Within r2SCAN+rVV10, the band of the Hf-N stretch of N bonded to two C and Hf (mixed with the skeletal bend at N bonded to two C and Hf; the lower in wavenumber of 2 such; 2 modes per cell) at the reacting site before the step O-H* + O-Hf(NEtMe)3* → (O)2Hf(NEtMe)2* + HNEtMe (earlier: Hf(NEtMe)4 binds at O-H and loses NEtMe as HNEtMe) on a-SiO2 surface at a coverage of 4.1 OH/nm² (1.5 nm² supercell) (remark: such values missed their lab check in r2SCAN+rVV10; one small patch, and a learned potential made the glass) is found to have a lowest harmonic frequency in the band of 513 cm^-1 and a harmonic vibrational frequency of the band's highest mode of 524 cm^-1.